Simulation summary

| Compound | System | Theory | Remark | Result |
|---|---|---|---|---|
| clean strained Si(001)-(2×1), ε∥ = −1.5% | neutral Al atom on Si's site, periodic surface cell, 2.29 nm² | r2SCAN+rVV10 | includes a rearrangement of the surface | bond length averaged over all bonds from a second-atomic-layer Al atom to the host lattice 2.47 Å; mean nearest-neighbour Al–host distance in the third atomic layer, below a dimer row 2.64 Å; mean Al–host bond distance at a fourth-layer site beneath a dimer row 2.47 Å |
| InAs (111)B (clean, 2x2 reconstruction) | neutral Al atom on In's site, periodic surface cell, 1.92 nm² | r2SCAN+rVV10 | - | bond length averaged over all bonds from a second-atomic-layer Al atom to the host lattice 2.45 Å; mean Al–host nearest-neighbor distance in the fourth atomic layer 2.48 Å; d_avg of the Al–host bonds with Al in atomic layer 6 2.47 Å |